Calculated properties

| Compound | Symmetry | Case | Method | Remark | Result |
|---|---|---|---|---|---|
| ordered Hf0.5Zr0.5O2 | Pc | substitutional Al on the Zr site complexed with substitutional W on the Hf site, polar orthorhombic phase, Hf and Zr in alternate (001) planes, charge 0, spin 1/2, about C1 symmetry | PBEsol on HSE06 geometries | - | integrated spin density summed over all Al sites 0.00 electrons; integrated spin density summed over all Hf sites 0.03 electrons; integrated spin density summed over all O sites 0.25 electrons; integrated spin density summed over all W sites 0.67 electrons; integrated spin density summed over all Zr sites 0.05 electrons |
| TiC | Fm-3m | dissolved Ta, rich limits set by the pure elements or spontaneous vacancies, ignoring other compounds | optB86b-vdW on r2SCAN geometries | not checked against measurements; this route is in doubt | equilibrium interstitial diffusion activation energy Q in the Ti-rich limit, measured from its lowest-energy site 12.08 eV; equilibrium interstitial diffusion activation energy Q in the C-rich limit, measured from its lowest-energy site 12.94 eV |
| monoclinic HfO2 | P21/c | Si on Hf's site next to interstitial Li, charge 0, spin 1/2, about C1 symmetry | r2SCAN on HSE06 geometries | this charge is never the stable one | integrated spin density summed over all Hf sites 0.04 electrons; integrated spin density summed over all Li sites 0.12 electrons; integrated spin density summed over all O sites 0.31 electrons; integrated spin density summed over all Si sites 0.53 electrons |
| tetragonal SrTiO3 | I4/mcm | substitutional Os on the Ti site, charge +2, spin 1, about C1 symmetry, nucleus: Sr with 12 O at 2.66 to 2.88 Å, 3.42 Å from the atom with the most spin, mean of 2 alike | r2SCAN on HSE06 geometries | some of the distortion may be the host's own | ⁸⁷Sr quadrupolar coupling constant CQ 9.79 MHz; net unpaired spin inside the atomic Voronoi polyhedron 0.002 electrons |
| WC | P-6m2 | diffusion of interstitial F, on the way F takes a site of C and pushes that atom out, in the fastest direction, along [001] | RPBE + harmonic transition-state theory on rescaled r2SCAN geometries and vibrations | not checked against measurements; a lower path may have been missed; most of the impurity would be trapped at vacancies, so a measured diffusivity would be lower | log₁₀[D(100 °C)/(m² s⁻¹)] -49.2; log₁₀[D(400 °C)/(m² s⁻¹)] -29.7; log₁₀[D(800 °C)/(m² s⁻¹)] -20.6; activation energy for diffusion from the Arrhenius slope at 400 °C 3.24 eV; log10 D0 (D0 in m²/s, T = 400 °C) -5.4 |
| amorphous phase of GeS2 | - | reaction S-S + H2O → S-OH + H-S of one molecule with one S-S bond, at one 2.06 Å bond picked for a low transition state, with the attacked S bonded to 1 S and 1 Ge, and the leaving S to 1 S and 1 Ge at an angle of 106° to the bond | r2SCAN+rVV10 | a learned potential made the glass; other bonds change too | transition-state ΔZPE with respect to the free molecule and the bare glass 0.05 eV |
| the reaction MoO2Cl2* → MoO2Cl* + Cl* on Mo(321) precovered with 5.4 Si per nm² | - | 1.11 nm² cell | harmonic transition-state theory on optB88-vdW//rev-vdW-DF2 | the same calculation in rev-vdW-DF2 missed its lab check on clean surfaces' barriers; it may split as it lands; the barrier may be too high, as the path starts above the reactants' lowest state; may be too fast, as any rise to the separated fragments isn't counted | log10 k_fwd (s⁻¹) at 200 °C 7.2; log10 k_fwd (s⁻¹) at 300 °C 8.3; log10 k_fwd (s⁻¹) at 400 °C 9.1 |
| gas-phase protonolysis CuI + (CH3)2NNH2 → Cu(CH3N(CH3)NH) + HI | - | - | collision-limit rate theory on PBE0-D3(BJ)//ωB97X-D3(BJ) | the same calculation in ωB97M-V missed its lab check on rates; no saddle was found, and the real rate may be far lower; the pair may be trapped as a complex | common logarithm of an upper bound on the second-order rate coefficient in cm³ molecule⁻¹ s⁻¹ at 100 °C in the infinite-pressure limit -31.4; common logarithm of an upper bound on the second-order rate coefficient in cm³ molecule⁻¹ s⁻¹ at 200 °C in the infinite-pressure limit -26.9; common logarithm of an upper bound on the second-order rate coefficient in cm³ molecule⁻¹ s⁻¹ at 300 °C in the infinite-pressure limit -23.9; common logarithm of an upper bound on the second-order rate coefficient in cm³ molecule⁻¹ s⁻¹ at 400 °C in the infinite-pressure limit -21.8 |
| amorphous 2:3:1 indium-gallium-zinc oxide | - | In atom (bonded to 5 O; 2.89 Å from the defect) at an O vacancy (charge +2; the missing O was bonded to 2 In, 1 Ga and 1 Zn; nearest metals In at 2.3 Å, Zn at 2.3 Å, In at 2.9 Å, Ga at 2.9 Å and Ga at 3.4 Å) | r2SCAN | such values missed their lab check, which had only other elements; a learned potential made the glass | ¹¹⁵In NQCC (C_Q) 191 MHz; electric field gradient asymmetry parameter 0.66 |
| initially bare Rh(100), after adsorbing 3.5 I per nm² | - | reaction 1/2 I2(g) → I(surface), 1.15 nm² cell | r2SCAN+rVV10 | this method missed its lab check; its electronic state is in doubt; r2SCAN+rVV10's magnetism here may be an artefact | average reaction energy from zero to this coverage -3.00 eV; average reaction energy from 0.9 per nm² to this coverage -2.98 eV |
| M-phase (P21/c) ZrO2 (-111) film with 6 layers of metal ions and vacuum on both sides | - | bare, doped with 2 Lu for Zr and 1 O vacancy per 44 Å² cell, dopants in the outermost cation layer | PBEsol on r2SCAN+rVV10 geometries | not checked against measurements | Lu substitution energy, bixbyite-structure Lu2O3 consumed and monoclinic ZrO2 produced -0.064 eV per Lu; change in vacuum-level offset upon doping (face nearer the dopants minus far face) -0.77 eV |
| GaN | - | substitutional In on the Ga site complexed with an interstitial H atom, charge -1, atom: N with 3 Ga at 1.89 to 1.95 Å and 1 In at 2.14 Å, 2.1 Å from the defect | r2SCAN | - | ground-state q_Bader(N) -1.61 e; Δq_Bader(N) relative to the pristine bulk 0.00 e |
| amorphous 2:1:3 indium-gallium-zinc oxide | - | Zn atom (bonded to 4 O at 1.91 to 2.24 Å), defect-free, quenched sample 7 | LAK on r2SCAN geometries | such values missed their lab check; a learned potential made the glass | ⁶⁷Zn quadrupolar coupling constant C_Q 33.5 MHz |
| WSe2 | P63/mmc | 2H polytype, in shear on (0001) along [2-1-10], other stresses relaxed | optB88-vdW | not checked against measurements | engineering shear strain γ at the ideal shear strength 7.0 % |
| reactant complex (RC) for the ligand-exchange reaction Ga(C2H5)2(CH3) + Al(CH3)3 → Ga(C2H5)(CH3)2 + Al(C2H5)(CH3)2 in the gas phase | - | singlet | ωB97X-D3(BJ) | - | entropy minus the summed entropies of the isolated reactants, all at 1 bar and 298 K -204.5 J/(mol K); d(Ga–Al) of the additional bond between the reactants 2.55 Å; Ga–Al Mayer BO (additional inter-reactant bond) 0.24; d(C–Al) of the additional bond between the reactants 2.13 Å; C–Al Mayer BO (additional inter-reactant bond) 0.57; total Hirshfeld charge of the reactant 1 fragment 0.04 e |
| amorphous 3:1:1 indium-gallium-zinc oxide | - | O atom (bonded to 1 In, 1 Ga and 1 Zn; 3.99 Å from the defect) at interstitial H (charge +1; as a hydroxyl; nearest metals In at 2.5 Å, Ga at 2.6 Å, In at 2.7 Å, In at 2.7 Å and In at 2.7 Å) | LAK on r2SCAN geometries | such values missed their lab check; a learned potential made the glass | ¹⁷O C_Q 4.92 MHz |
| reaction SiH3N(CH3)2* → N(CH3)2* + SiH3* on Ru/Si-terminated CsCl-type RuSi(110) precovered with 2.1 tmm per nm² | - | 0.97 nm² cell, tmm: trimethylenemethane | harmonic transition-state theory on RPBE//rev-vdW-DF2 | an adsorbed state may be short-lived; it may split as it lands; the layer rearranges into a higher form than its reference, and a lower one may exist; only an estimate, as no saddle converged; may be too fast, as any rise to the separated fragments isn't counted | log10 k_fwd (s⁻¹) at 200 °C -9.8; log10 k_fwd (s⁻¹) at 300 °C -5.9; log10 k_fwd (s⁻¹) at 400 °C -3.2 |
| OsAl | Pm-3m | vacancy-mediated migration of K, on Os's site, paired with a vacancy of Os, rich limits set by the pure elements or spontaneous vacancies, ignoring other compounds | optB86b-vdW on r2SCAN geometries | the same calculation in r2SCAN missed its lab check; an upper bound; diffusion in real samples may be far faster | activation energy of diffusion with equilibrium vacancies, Os-rich 3.71 eV; activation energy of diffusion with equilibrium vacancies, Al-rich 2.97 eV |
| amorphous In-Ga-O with In:Ga = 1:1 | - | Ga atom (neighbours O at 1.84, 1.85, 1.90 and 2.11 Å; H at 1.76 Å; nearest metal Ga at 2.88 Å; 1.76 Å from the defect) at interstitial H (charge -1; as H on metal; nearest metals Ga at 1.8 Å, In at 1.9 Å, In at 3.0 Å, In at 3.6 Å and In at 3.7 Å) | r2SCAN | such values missed their lab check; a learned potential made the glass; usually not the lowest form at this charge; includes a lasting rearrangement of the glass | ⁷¹Ga quadrupole coupling C_Q (eQV_zz/h) -17.2 MHz; electric field gradient asymmetry parameter 0.72 |
| clean wurtzite ZnO(10-10) | - | ordered monolayer of the carboxylic acid C7HF5O2 (R-COOH → RCOO* + H*, R = pentafluorophenyl, H* on a surface anion), 3.98 molecules per nm², 2 per cell | optB88-vdW on rev-vdW-DF2 geometries | this kind of calculation missed its lab check; such changes were mostly too negative | coating-induced vacuum level shift without band bending 0.77 eV |
| Ni2Al3 | P-3m1 | vacancy-mediated migration of Mg, on Al's site, paired with a vacancy of Al | r2SCAN | not checked against measurements; an upper bound; activation energies built on it missed their lab check | barrier to migration parallel to the (001) plane 1.02 eV; Em (3D), upper bound 1.34 eV; highest saddle-point energy for solute jumps, relative to the most stable solute–vacancy pair 0.26 eV |
| amorphous 10:1:1 indium-gallium-zinc oxide | - | hydroxyl's O at interstitial H (charge +1) | r2SCAN ΔSCF | a learned potential made the glass; some sites aren't minima in HSE06; some sites include a lasting rearrangement of the glass | 1σ width of the O 1s core-level shift (CLS) distribution for 28 sites 0.38 eV |
| pristine Re(0001) | - | ordered monolayer of the amine C18H39N (R-NH2 → RNH2*, R = octadecyl) | r2SCAN+rVV10 on rev-vdW-DF2 geometries | not checked against measurements; a small difference, which magnifies errors | ΔE_rxn per additional molecule for a coverage change from 3.81 to 4.36 nm⁻² (exothermic if negative) -1.2 eV; ΔE_rxn per additional molecule for a coverage change from 4.36 to 5.08 nm⁻² (exothermic if negative) -1.7 eV |
| one sulfur atom introduced into the amorphous TiSi structure | - | in one cell, at the most stable site, with nearby atoms Ti 2.28, Ti 2.30, Ti 2.38, Ti 2.50, Ti 2.54, Ti 2.69, Ti 2.72 Å away, without zero-point energy | PBEsol on rescaled r2SCAN geometries | not checked against measurements; a site's energy may be too low, if the glass itself settled; a most stable site has a host atom moved to another place, and a lower one may have been missed; a learned potential made the glass | solution energy E_sol at the lowest-energy site (per atom, referenced to triplet S2 gas) -2.69 eV |